At the HSE06@PBE level, Y2Si2O7 (P21/m) shows a calculated smallest direct gap of 7.185 eV.